Within HSE06, Au on Si's site next to S on Si's site in diamond cubic Si in Fd-3m (charge +1, spin 1, about C3v symmetry, nucleus: S with 3 Si at 2.32 Å and 1 Au at 2.71 Å, part of the defect, 2.71 Å from the atom with the most spin) (remark: the ground state is unsure; the isotropic part lacks core polarization) is found to have a smallest-magnitude principal value of the ³³S hyperfine tensor of -1.62 MHz, an intermediate-magnitude principal value of the ³³S hyperfine tensor of -1.62 MHz and a ³³S HFC tensor principal component (largest in magnitude) of -2.98 MHz.